Calculated properties

near-interface H_i at the GaN(0001)/Al2SiO5 interface, 5.0 Å into the amorphous Al2SiO5 from interface 1, the Ga face, (0001), of GaN against Al2SiO5, bonded to 1 O at charge +1, bonded to 1 Si at charge -1
functional: HISS
remark: one site in one model; shallow levels aren't counted
lowest-energy charge state with the Fermi level at the GaN valence band edge: 1 e
stable charge state at the CBM of GaN: -1 e

unsaturated bond on a Si atom bonded to three N atoms, close to the interface of Si3N4 on GaN(1-100), 5.0 Å into the amorphous Si3N4 from interface 2
functional: HISS
remark: one site in one model; shallow levels aren't counted
lowest-energy charge state with the Fermi level at the GaN valence band edge: 1 e
stable charge state at the CBM of GaN: -1 e